Compound & System & Functional & Remark & (+1/0) charge transition level above the VBM of amorphous HfO2 [eV] \\
\hline
O vacancy with added H near the amorphous HfO2/amorphous SiO2 interface & 1.5 angstroms inside the SiO2 (amorphous) from interface 1 & DFT-HSE06 & one site in one model; a metastable level; this method missed its lab check & 4.81 \\